ScCuAu4Al2 (R-3m, No. 166) by r²SCAN → elastic constant C11 210 GPa, elastic constant C12 108 GPa, elastic constant C13 104 GPa, elastic constant C33 101 GPa, elastic constant C44 34.4 GPa, elastic constant C14 -22.1 GPa
Ti6Rh7Al16 (Fm-3m, No. 225) by r²SCAN → D_calc 5.47 g/cm3
PbCuAsS3 (Pmn21) by r2SCAN shifted to the HSE06 gap + SOC → refractive index n (λ → ∞) 2.89, high-frequency dielectric constant ε_∞ 8.33, n at 589 nm 3.41, long-wavelength Δn 0.049, birefringence at a wavelength of 589 nm 0.176, optical absorption edge at 1 μm⁻¹ (direct transitions only) 1.87 eV
RbPd2H (Fd-3m, No. 227) by r²SCAN → ΔH_f -0.20 eV atom⁻¹
SrAl2(P2O7)2 (P-1, No. 2) by r²SCAN → energy separation ΔE to the next valence band 0.04 eV
Pd14CuAu (Amm2, No. 38) by r2SCAN + SOC → m_orb(Cu) for M ∥ b 0.002 μB, m_orb(Au) for M ∥ b 0.038 μB, orbital moment μ_L of Cu for spins parallel to the c axis 0.002 μB, orbital moment μ_L of Au for spins parallel to the c axis 0.026 μB
CsCu2SnCl8 (P-1) by r2SCAN+rVV10 → NN Cu–Cl separation 2.22 Å, NN Sn–Cl separation 2.37 Å, NN Cs–Cl separation 3.43 Å
Cs2BaNpO5 (Immm, No. 71) by r²SCAN → absolute value of the spin moment μ_S at the Np site (SOC included) 0.93 μB